First-principles data

| Crystal | Symmetry | System | Functional | Remark | Ideal tensile strength change (σ<sub>alloy</sub> − σ<sub>host</sub>)/σ<sub>host</sub> [%] |
|---|---|---|---|---|---|
| TiN (titanium mononitride) | Fm-3m | ordered alloy with Ta substituting for 1 of 8 Ti atoms, neutral Ti7TaN8 cell of symmetry Fm-3m, in tension along [100], other stresses relaxed | DFT (r2SCAN) | not checked against measurements; earlier instabilities weren't tested; the pure host has one before its peak; too small to tell from the k-mesh's error | -0.5 |